First-principles data

| Crystal | Symmetry | Case | Method | Result |
|---|---|---|---|---|
| monoclinic ThTl4Te4 | C2/m, monoclinic | at a temperature of 300 K | r²SCAN+rVV10 | lattice thermal conductivity κL in the a direction 0.36 W/m·K; κL,b 0.54 W/m·K; phonon thermal conductivity parallel to c 0.39 W/m·K |
| orthorhombic PdNa2S2 | Cmc21, orthorhombic | - | r²SCAN | wavenumber of the most intense infrared band 309 cm-1; IR intensity of the most intense mode 427 km/mol; total IR intensity 979 km/mol; highest longitudinal-optic (LO) polar mode frequency 348 cm-1 |